Calculations on tetragonal RhO (rhodium monoxide) (P4₂/mmc, tetragonal) with DFT-r2SCAN (remark: the magnetic order is undecided) yield a magnetization M of 0.1 μB/atom.
Calculations on tetragonal Cd₂Y (I4/mmm, tetragonal) with DFT-r2SCAN yield a magnetization M of 0.1 μB/atom.
With DFT-r2SCAN, we obtain for rhombohedral CdCr₈Ge₃Se₁₆ (R3m, rhombohedral) a magnetization M of 0.9 μB/atom.
Calculations on monoclinic BiBrHgO₂ (C2/c, monoclinic) with r2SCAN+rVV10 yield a magnetization M of 0.0 μB/atom.
With DFT-r2SCAN, we obtain for rhombohedral Br₆MnTh (R3, rhombohedral) (remark: the magnetic order is undecided) a magnetization M of 0.0 μB/atom.
With DFT-r2SCAN, we obtain for rhombohedral PbRh₃S₂Tl (R-3m, rhombohedral) a magnetization M of 0.0 μB/atom.
Calculations on tetragonal CuGaGePdSe₄ (I-4, tetragonal) with r2SCAN+rVV10 yield a magnetization M of 0.0 μB/atom.
Calculations on Tl2CdSnTe4 (I-42m) with r2SCAN+rVV10 yield a magnetization M of 0.0 μB/atom.
With r2SCAN+rVV10, we obtain for hexagonal AsCs₂In₃ (P6/mmm, hexagonal) a magnetization M of 0.0 μB/atom.
Calculations on NaCl-type strontium telluride with DFT-PBE yield a magnetization M of 0.0 μB/atom.
Calculations on monoclinic I₅Mg₂SbSe (Cm, monoclinic) with rev-vdW-DF2 yield a magnetization M of 0.0 μB/atom.
With DFT-r2SCAN, we obtain for K3Rh5Te10 (C2/m) a magnetization M of 0.0 μB/atom.
With r2SCAN+rVV10, we obtain for orthorhombic GePdS (Pca2₁, orthorhombic) a magnetization M of 0.0 μB/atom.
Calculations on CaCoIr2B2 (Cmmm) with DFT-r2SCAN yield a magnetization M of 0.0 μB/atom.
Calculations on hexagonal NiSi₃U₂ (P6/mmm, hexagonal) with DFT-r2SCAN yield a magnetization M of 0.0 μB/atom.
Calculations on triclinic GeO₅Pb₃ (P1, triclinic) with r2SCAN+rVV10 yield a magnetization M of 0.0 μB/atom.